Q: What does ωB97M-V/SMD//B3LYP-D4 give for the second transition state in the aqueous cleavage of the Si-O bond of SiH2(OSiH3)-OSiH3 (a cluster model of hydrogen silsesquioxane) by HF (3 further explicit waters, etchant at 1 mol/L, associative path; at this point: Si-O breaks and 2 H transfers)?
A: The Si-O Wiberg bond order (bond to the leaving group) is 0.49, the intrinsic atomic orbital charge on the central Si is 1.38 e and the intrinsic atomic orbital charge on the leaving O is -1.00 e.

Q: What does ωB97M-V/SMD//B3LYP-D4 give for the second transition state in the aqueous cleavage of the Si-O bond of SiF3-OB(OH)2 (a cluster model of borosilicate glass) by OH⁻ (3 further explicit waters, etchant at 1 mol/L, associative path; at this point: Si-O forms)?
A: The Si-O Wiberg bond order (bond to the leaving group) is 0.62, the intrinsic atomic orbital charge on the central Si is 2.00 e, the intrinsic atomic orbital charge on the leaving O is -0.89 e and the Si-O Wiberg bond order (forming bond) is 0.05.

Task: estimate the ωB97M-V/SMD//B3LYP-D4 result for the third transition state in the aqueous cleavage of the Si-O bond of Si(OH)2-O in the ring Si(OH)2O(SiH2O)3 (a cluster model of SiO2) by HF (3 further explicit waters, etchant at 1 mol/L, associative path; at this point: Si-O breaks).
Answer: Si-O Wiberg bond order (bond to the leaving group) 0.25, intrinsic atomic orbital charge on the central Si 1.95 e and intrinsic atomic orbital charge on the leaving O -0.86 e

Task: estimate the ωB97M-V/SMD//B3LYP-D4 result for the third transition state in the aqueous cleavage of the Si-O bond of Si(OH)3-OAs(OH)2 (a cluster model of arsenic-doped oxide) by HF2⁻ (3 further explicit waters, etchant at 1 mol/L, associative path; at this point: Si-O breaks).
Answer: Si-O Wiberg bond order (bond to the leaving group) 0.23, intrinsic atomic orbital charge on the central Si 1.93 e and intrinsic atomic orbital charge on the leaving O -0.81 e

Task: estimate the ωB97M-V/SMD//B3LYP-D4 result for the second transition state in the aqueous cleavage of the Si-O bond of Si(CH3)3-OSi(OH)3 (a cluster model of a silylated oxide or low-k film) by HF2⁻ (3 further explicit waters, etchant at 1 mol/L, associative path; at this point: Si-O breaks and H transfer).
Answer: Si-O Wiberg bond order (bond to the leaving group) 0.29, intrinsic atomic orbital charge on the central Si 1.56 e and intrinsic atomic orbital charge on the leaving O -0.96 e

Q: What does ωB97M-V/SMD//B3LYP-D4 give for the first transition state in the aqueous cleavage of the Si-O bond of Si(CH(CH3)2)(OH)2-OSiH3 (a cluster model of a low-k film or a silane's monolayer) by HF with H3O⁺ (3 further explicit waters, etchant at 1 mol/L, its parts already together, associative path; at this point: Si-F forms and 2 H transfers)?
A: The Si-O Wiberg bond order (bond to the leaving group) is 0.75, the intrinsic atomic orbital charge on the central Si is 1.79 e, the intrinsic atomic orbital charge on the leaving O is -1.00 e and the Si-F Wiberg bond order (forming bond) is 0.20.

Task: estimate the ωB97M-V/SMD//B3LYP-D4 result for the second transition state in the aqueous cleavage of the Si-O bond of Si(OSiH3)2(SiH3)-OSiH3 (a cluster model of silicon's native oxide) by HF (3 further explicit waters, etchant at 1 mol/L, associative path; at this point: Si-O breaks and H transfer).
Answer: Si-O Wiberg bond order (bond to the leaving group) 0.41, intrinsic atomic orbital charge on the central Si 1.52 e and intrinsic atomic orbital charge on the leaving O -0.94 e

Q: What does ωB97M-V/SMD//B3LYP-D4 give for the third intermediate in the aqueous cleavage of the Si-O bond of Si(CH3)(OH)2-OH (a cluster model of a low-k organosilicate) by HF (3 further explicit waters, etchant at 1 mol/L, associative path; at this point: adduct)?
A: The Si-O Wiberg bond order (bond to the leaving group) is 0.32, the intrinsic atomic orbital charge on the central Si is 1.84 e, the intrinsic atomic orbital charge on the leaving O is -0.73 e and the Si-F Wiberg bond order (new bond) is 0.52.

Task: estimate the ωB97M-V/SMD//B3LYP-D4 result for the first transition state in the aqueous cleavage of the Si-O bond of Si(CH2NH2)(OH)2-OSiH3 (a cluster model of a low-k film or a silane's monolayer) by acid hydrolysis with H3O⁺ (3 further explicit waters, etchant at 1 mol/L, associative path; at this point: Si-O forms and 2 H transfers).
Answer: Si-O Wiberg bond order (bond to the leaving group) 0.55, intrinsic atomic orbital charge on the central Si 1.77 e, intrinsic atomic orbital charge on the leaving O -1.04 e and Si-O Wiberg bond order (forming bond) 0.51

Q: What does ωB97M-V/SMD//B3LYP-D4 give for the second intermediate in the aqueous cleavage of the Si-O bond of Si(OH)3-OSn(OH)3 (a cluster model of a silicate of Sn) by F⁻ (3 further explicit waters, etchant at 1 mol/L, associative path; at this point: adduct)?
A: The Si-O Wiberg bond order (bond to the leaving group) is 0.46, the intrinsic atomic orbital charge on the central Si is 1.91 e, the intrinsic atomic orbital charge on the leaving O is -0.86 e and the Si-F Wiberg bond order (new bond) is 0.49.

Q: What does ωB97M-V/SMD//B3LYP-D4 give for transition state 1 of the Si(OSiH3)2(OH)-OSiH3 + OH⁻ reaction in water (Si–O scission, cluster model of SiO2) (3 further explicit waters, etchant at 1 mol/L, associative path; at this point: Si-O forms and 2 H transfers)?
A: The Si-O Wiberg bond order (bond to the leaving group) is 0.68, the intrinsic atomic orbital charge on the central Si is 1.86 e, the intrinsic atomic orbital charge on the leaving O is -1.01 e and the Si-O Wiberg bond order (forming bond) is 0.30.

Q: What does ωB97M-V/SMD//B3LYP-D4 give for the fourth transition state in the aqueous cleavage of the Si-O bond of Si(OH)3-OAl(OH)2(H2O) (a cluster model of a silicate of Al) by HF (3 further explicit waters, etchant at 1 mol/L, associative path; at this point: 2 H transfers)?
A: The Si-O Wiberg bond order (bond to the leaving group) is 0.44, the intrinsic atomic orbital charge on the central Si is 1.93 e and the intrinsic atomic orbital charge on the leaving O is -0.88 e.

Q: What does ωB97M-V/SMD//B3LYP-D4 give for the third intermediate in the aqueous cleavage of the Si-O bond of Si(OSiH3)F2-OSiH3 (a cluster model of SiO2) by water (helped by ethylenediamine) (3 further explicit waters, etchant at 1 mol/L, associative path; at this point: adduct)?
A: The Si-O Wiberg bond order (bond to the leaving group) is 0.67, the intrinsic atomic orbital charge on the central Si is 1.89 e and the intrinsic atomic orbital charge on the leaving O is -1.02 e.

Q: What does ωB97M-V/SMD//B3LYP-D4 give for the third intermediate in the aqueous cleavage of the Si-O bond of Si(OH)3-OSn(OH)3 (a cluster model of a silicate of Sn) by H3PO4 (3 further explicit waters, etchant at 1 mol/L, associative path; at this point: adduct)?
A: The Si-O Wiberg bond order (bond to the leaving group) is 0.61, the intrinsic atomic orbital charge on the central Si is 1.89 e and the intrinsic atomic orbital charge on the leaving O is -0.85 e.

Q: What does ωB97M-V/SMD//B3LYP-D4 give for the third intermediate in the aqueous cleavage of the Si-O bond of Si(OSiH3)2(OH)-OSiH3 (a cluster model of SiO2) by H3PO4 with H3O⁺ (3 further explicit waters, etchant at 1 mol/L, its parts already together, associative path; at this point: adduct)?
A: The Si-O Wiberg bond order (bond to the leaving group) is 0.33, the intrinsic atomic orbital charge on the central Si is 1.89 e and the intrinsic atomic orbital charge on the leaving O is -0.83 e.

Task: estimate the ωB97M-V/SMD//B3LYP-D4 result for the third transition state in the aqueous cleavage of the Si-O bond of Si(OH)3-OSn(OH)3 (a cluster model of a silicate of Sn) by acid hydrolysis with H3O⁺ (3 further explicit waters, etchant at 1 mol/L, associative path; at this point: Si-O breaks).
Answer: Si-O Wiberg bond order (bond to the leaving group) 0.24, intrinsic atomic orbital charge on the central Si 1.91 e and intrinsic atomic orbital charge on the leaving O -0.86 e

Q: What does ωB97M-V/SMD//B3LYP-D4 give for Int2 (Si(OH)3-OSi(OSiH3)3 + HF, Si–O cleavage, SiO2 cluster model, aq.) (3 further explicit waters, etchant at 1 mol/L, associative path; at this point: adduct)?
A: The Si-O Wiberg bond order (bond to the leaving group) is 0.64, the intrinsic atomic orbital charge on the central Si is 1.91 e, the intrinsic atomic orbital charge on the leaving O is -1.01 e and the Si-F Wiberg bond order (new bond) is 0.46.

Q: What does ωB97M-V/SMD//B3LYP-D4 give for the intermediate in the aqueous cleavage of the Si-O bond of Si((CH2)3NH2)(OH)2-OSiH3 (a cluster model of a low-k film or a silane's monolayer) by OH⁻ (3 further explicit waters, etchant at 1 mol/L, associative path; at this point: adduct)?
A: The Si-O Wiberg bond order (bond to the leaving group) is 0.52, the intrinsic atomic orbital charge on the central Si is 1.75 e and the intrinsic atomic orbital charge on the leaving O is -1.05 e.

Q: What does ωB97M-V/SMD//B3LYP-D4 give for the first transition state in the aqueous cleavage of the Si-O bond of Si(CH=CH2)(OH)2-OSiH3 (a cluster model of a low-k film or a silane's monolayer) by F⁻ (3 further explicit waters, etchant at 1 mol/L, associative path; at this point: Si-F forms)?
A: The Si-O Wiberg bond order (bond to the leaving group) is 0.61, the intrinsic atomic orbital charge on the central Si is 1.78 e, the intrinsic atomic orbital charge on the leaving O is -1.04 e and the Si-F Wiberg bond order (forming bond) is 0.23.

Q: What does ωB97M-V/SMD//B3LYP-D4 give for the first transition state in the aqueous cleavage of the Si-O bond of Si(OH)3-OSiH3 (a cluster model of SiO2) by HF (1 further explicit water, etchant at 1 mol/L, associative path; at this point: Si-F forms and 2 H transfers)?
A: The Si-O Wiberg bond order (bond to the leaving group) is 0.62, the intrinsic atomic orbital charge on the central Si is 1.91 e, the intrinsic atomic orbital charge on the leaving O is -1.04 e and the Si-F Wiberg bond order (forming bond) is 0.29.

Task: estimate the ωB97M-V/SMD//B3LYP-D4 result for the intermediate in the aqueous cleavage of the Si-O bond of Si(OH)-O at a bridgehead of the cage Si(OSiH2O)3SiH (a cluster model of SiO2) by HF with H3O⁺ (3 further explicit waters, etchant at 1 mol/L, its parts already together, associative path; at this point: adduct).
Answer: Si-O Wiberg bond order (bond to the leaving group) 0.48, intrinsic atomic orbital charge on the central Si 1.91 e, intrinsic atomic orbital charge on the leaving O -0.99 e and Si-F Wiberg bond order (new bond) 0.51

Task: estimate the ωB97M-V/SMD//B3LYP-D4 result for the third transition state in the aqueous cleavage of the Si-O bond of Si(OSiH3)(OH)F-OSiH3 (a cluster model of SiO2) by water (3 further explicit waters, in pure water, associative path; at this point: Si-O breaks).
Answer: Si-O Wiberg bond order (bond to the leaving group) 0.20, intrinsic atomic orbital charge on the central Si 1.95 e and intrinsic atomic orbital charge on the leaving O -0.86 e

Q: What does ωB97M-V/SMD//B3LYP-D4 give for the transition state in the aqueous cleavage of the Si-O bond of Si(CH3)3-OSi(OH)3 (a cluster model of a silylated oxide or low-k film) by water (helped by H3PO4) (3 further explicit waters, etchant at 1 mol/L, direct path with no adduct; at this point: Si-O forms, Si-O breaks and 2 H transfers)?
A: The Si-O Wiberg bond order (bond to the leaving group) is 0.18, the intrinsic atomic orbital charge on the central Si is 1.51 e, the intrinsic atomic orbital charge on the leaving O is -0.89 e and the Si-O Wiberg bond order (forming bond) is 0.43.

Q: What does ωB97M-V/SMD//B3LYP-D4 give for the second transition state in the aqueous cleavage of the Si-O bond of SiF3-OSi(OH)2F (a cluster model of SiO2) by acid hydrolysis with H3O⁺ (3 further explicit waters, etchant at 1 mol/L, associative path; at this point: 2 H transfers)?
A: The Si-O Wiberg bond order (bond to the leaving group) is 0.66, the intrinsic atomic orbital charge on the central Si is 2.05 e and the intrinsic atomic orbital charge on the leaving O is -1.02 e.